| formula | space group | case | method | remark | result |
|---|---|---|---|---|---|
| rock-salt HfN | Fm-3m | - | r2SCAN | not checked against measurements | resistivity–mean free path product, constant-λ approximation 6.58 ×10⁻¹⁶ Ω m² |
| m-HfO₂(1̄11) chlorinated to 9.2 Cl per nm² | - | reaction Hf(NH3)* + NH3(g) → Hf(NH3)2* at a top Hf atom (originally bonded to 4 O and 3 Cl), 1.31 nm² slab cell | rev-vdW-DF2//r2SCAN+rVV10 | not checked against measurements; includes the strain of a crowded layer; may include a rearrangement of the surface | reaction energy ΔE for taking up the ligand -0.80 eV |
| clean Ru(0001) | - | reaction [C2H5O]* + Hf(NEtMe)4 → NEtMe* + [C2H5O]Hf(NEtMe)3 (Hf(NEtMe)4 = tetrakis(ethylmethylamido)hafnium) at a full inhibitor layer of ethanol (bound by EtOH → C2H5O* + ½ H2; 5.7 per nm²), less one molecule per cell,, in-plane cell area 1.57 nm² | rev-vdW-DF2//r2SCAN+rVV10 | not checked against measurements | energy change of reaction from isolated reactants to adsorbed products -0.08 eV |
| a-InGaZnO (In:Ga:Zn = 3:1:2) | - | O atom (bonded to 1 In and 3 Zn; 3.30 Å from the defect) at an O vacancy holding one H (charge -1; as H on metal; the missing O was bonded to 3 In; nearest metals In at 1.5 Å, In at 2.2 Å, Ga at 2.5 Å, In at 2.7 Å and In at 3.5 Å) | r2SCAN | not checked against measurements; a learned potential made the glass; it may ionize in a larger cell; metals trap two of the electrons, and in HSE06 such forms are almost never as stable as charge +1; includes a lasting rearrangement of the glass; without the cell's charged background, about 0.2 eV higher per unit of positive charge; with the core hole its sign may differ | initial-state O 1s core-level binding energy shift relative to the O average in the defect-free film 0.30 eV; change in the atom's initial-state O 1s binding energy on introducing the defect -0.06 eV |